Ge3Sn3N8 (Pm); PET-OMat-S+D3(BJ) (machine-learned potential); min. optical phonon freq. at Γ (imag. as negative): -84.57 1/cm
Au2Co7Sn3 (P3m1); PET-OMat-S (machine-learned potential); min. optical phonon freq. at Γ (imag. as negative): 38.29 1/cm
NaSbTe2 (R-3m), +3.6% strain along the [0001] axis, no transverse cell relaxation; CHGNet 0.3.0 (machine-learned potential); min. optical phonon freq. at Γ (imag. as negative): 37.66 1/cm
anatase TiO2 (I41/amd), +3% biaxial strain in the (001) plane, other dimensions held; Buckingham (force field); min. optical phonon freq. at Γ (imag. as negative): 224.5 1/cm
ordered Ga0.5Al0.5As0.5Sb0.5 (P3m1), uniaxial [1-100] strain of +3.6%; GGA-PBE; min. optical phonon freq. at Γ (imag. as negative): 47.14 1/cm
L12 Fe3Pt (Pm-3m); CHGNet 0.3.0 (machine-learned potential); min. optical phonon freq. at Γ (imag. as negative): -34.04 1/cm
HfNiSi (F-43m), uniaxial [001] strain of +0.75%; optB86b-vdW; min. optical phonon freq. at Γ (imag. as negative): 238.4 1/cm
γ-GaSe, under biaxial strain of +2.4% in the (0001) plane, other dimensions fixed; rev-vdW-DF2; min. optical phonon freq. at Γ (imag. as negative): 56.95 1/cm